Computed values

Calculations on the (110) surface of ZrTaC (space group C2/m) (12.1 Å thick film) with SG4 yield an electronic DOS in a window of about ±0.2 eV centered on the Fermi energy of 0.739 states/eV per atom.
Calculations on ErTlSe2 (space group R-3m) with PBEsol yield an electronic DOS in a window of about ±0.2 eV centered on the Fermi energy of 1.593 states/eV per atom, an average band velocity magnitude at E_F of 0.493 10⁵ m/s, a spin polarisation of the electronic states near the Fermi level of -90.89 % and a maximum local spin moment of 2.688 μB.
Calculations on the (10-10) surface of Ca2Pd6Ge3 (space group P-62m) (12.6 Å thick film) with SOGGA yield an electronic DOS in a window of about ±0.2 eV centered on the Fermi energy of 0.470 states/eV per atom.
Calculations on the (100) surface of IrRhGe4 (space group I41/amd) (8.3 Å film) with HSE03+SOC yield an electronic DOS in a window of about ±0.2 eV centered on the Fermi energy of 0.402 states/eV per atom.
With r2SCAN, we obtain for the (110) surface of Y3ScAg2 (space group P4/mmm) (10.0 Å thick film) an electronic DOS in a window of about ±0.2 eV centered on the Fermi energy of 1.053 states/eV per atom.
Calculations on the (11-20) surface of Zr2S (space group P-3m1) (10.6 Å thick film) with r2SCAN+SOC yield an electronic DOS in a window of about ±0.2 eV centered on the Fermi energy of 0.727 states/eV per atom.
With r2SCAN, we obtain for Sr3Al2SnGe (space group Imm2) an electronic DOS in a window of about ±0.2 eV centered on the Fermi energy of 0.261 states/eV per atom.
Calculations on the (010) surface of ScMoB2 (space group Amm2) (9.7 Å thick film) with r2SCAN yield an electronic DOS in a window of about ±0.2 eV centered on the Fermi energy of 0.614 states/eV per atom.
Calculations on MnFe2Pt (space group I4/mmm) with r2SCAN (remark: not the ground state) yield an electronic DOS in a window of about ±0.2 eV centered on the Fermi energy of 0.641 states/eV per atom, an average band velocity magnitude at E_F of 4.084 10⁵ m/s, a spin polarisation of the electronic states near the Fermi level of -45.16 % and a maximum local spin moment of 3.555 μB.
With r2SCAN, we obtain for the (11-20) surface of SrAuAg (space group P-6m2) (4.7 Å thick film) an electronic DOS in a window of about ±0.2 eV centered on the Fermi energy of 0.464 states/eV per atom.
Calculations on a slab cut parallel to the (001) plane of ordered Ba0.75Sr0.25 (t_film ≈ 14 Å, surface ∥ parent {110}_cubic, outermost Ba → Ca) with r2SCAN yield an electronic DOS in a window of about ±0.2 eV centered on the Fermi energy of 1.322 states/eV per atom.
With PBEsol, we obtain for the (110) surface of La4YCu5 (space group P4/mmm) (10.0 Å thick film) an electronic DOS in a window of about ±0.2 eV centered on the Fermi energy of 1.023 states/eV per atom.
Calculations on Ba2IrPdIn4 (space group Amm2) with r2SCAN+SOC yield an electronic DOS in a window of about ±0.2 eV centered on the Fermi energy of 0.447 states/eV per atom.
With SG4, we obtain for the (001) surface of YNi2Zn (space group Pmma) (6.5 Å film) an electronic DOS in a window of about ±0.2 eV centered on the Fermi energy of 0.629 states/eV per atom.
With r2SCAN, we obtain for the (010) surface of Y5TiN6 (space group C2/m) (5.0 Å thick film) an electronic DOS in a window of about ±0.2 eV centered on the Fermi energy of 0.269 states/eV per atom.
Calculations on the (100) surface of Sr2Pd2Bi3 (space group C2/m) (10.6 Å thick film) with v2-sregTM yield an electronic DOS in a window of about ±0.2 eV centered on the Fermi energy of 0.277 states/eV per atom.
Calculations on the (11-20) surface of Ti2TaMo3 (space group P3m1) (4.5 Å thick film) with HSE06 yield an electronic DOS in a window of about ±0.2 eV centered on the Fermi energy of 1.210 states/eV per atom.
With HSE06+D3(BJ), we obtain for a 2D slab of Ta2ReS5Se (space group Cm) (2-layer slab) an electronic DOS in a window of about ±0.2 eV centered on the Fermi energy of 0.309 states/eV per atom.
With HSE06, we obtain for a slab cut parallel to the (001) plane of AlSn4 (thickness ~13 Å, In replacing the outermost Sn atoms) an electronic DOS in a window of about ±0.2 eV centered on the Fermi energy of 0.393 states/eV per atom.
Calculations on the (110) surface of MgInSnBi (space group P4mm) (7.3 Å thick film) with LDA yield an electronic DOS in a window of about ±0.2 eV centered on the Fermi energy of 0.545 states/eV per atom.
Calculations on ZrVS2Se2 (space group P2/m) with TASK yield an electronic DOS in a window of about ±0.2 eV centered on the Fermi energy of 0.363 states/eV per atom, a spin polarisation of the electronic states near the Fermi level of 82.38 % and a maximum local spin moment of 1.556 μB.
Calculations on a 2D slab of NbTe2 (niobium(IV) telluride) (space group P63/mmc) (1 layer thick) with HSE06+D3(BJ) yield an electronic DOS in a window of about ±0.2 eV centered on the Fermi energy of 0.636 states/eV per atom.
Calculations on a (110) film of La2AuGe (about 10 Å thick (on the ordered crystal's own axes)) with r2SCAN yield an electronic DOS in a window of about ±0.2 eV centered on the Fermi energy of 0.834 states/eV per atom.
Calculations on the (101) surface of WGe2 (tungsten digermanide) (space group I4/mmm) (9.2 Å thick film) with r2SCAN+SOC yield an electronic DOS in a window of about ±0.2 eV centered on the Fermi energy of 0.382 states/eV per atom.
With LDA, we obtain for MnCoSn4 (space group I422) an electronic DOS in a window of about ±0.2 eV centered on the Fermi energy of 0.812 states/eV per atom, a spin polarisation of the electronic states near the Fermi level of -49.28 % and a maximum local spin moment of 1.894 μB.
Calculations on the (101) surface of ordered SrMg0.8Zn0.2 (space group P4/mmm) (11.9 Å thick film) with r2SCAN yield an electronic DOS in a window of about ±0.2 eV centered on the Fermi energy of 0.927 states/eV per atom.
With LDA, we obtain for the (001) surface of FeAuSb4 (space group P21/c) (12.9 Å thick film) an electronic DOS in a window of about ±0.2 eV centered on the Fermi energy of 0.489 states/eV per atom.
With r2SCAN+D3(BJ), we obtain for the (001) surface of IrGa2O6 (space group Pnnm) (12.5 Å thick film) an electronic DOS in a window of about ±0.2 eV centered on the Fermi energy of 0.460 states/eV per atom.
With N12, we obtain for Ca2Ir2Al3 (space group C2/m) an electronic DOS in a window of about ±0.2 eV centered on the Fermi energy of 0.474 states/eV per atom.
Calculations on the (11-20) surface of Ti4CuAl3 (space group R3m) (4.3 Å thick film) with r2SCAN yield an electronic DOS in a window of about ±0.2 eV centered on the Fermi energy of 1.002 states/eV per atom.
With HSE06, we obtain for the (11-20) surface of RuIr (space group P-6m2) (5.4 Å thick film) an electronic DOS in a window of about ±0.2 eV centered on the Fermi energy of 0.835 states/eV per atom.
Calculations on the (110) surface of AgIn4 (space group I4/m) (4.9 Å thick film) with r2SCAN (remark: doubtful: the k-mesh, or the interpolation on it, may be too coarse) yield an electronic DOS in a window of about ±0.2 eV centered on the Fermi energy of 0.293 states/eV per atom.